Computed values

Task: estimate the r2SCAN result for Ca at the Au position (CaAu) in Nb3Au (Pm-3n, cubic) (1 in 8).
Answer: length of lattice vector a 5.245 Å, average of the 12 shortest interatomic distances from the doping site 3.015 Å and per-atom volume change ΔV/V0 1.619 %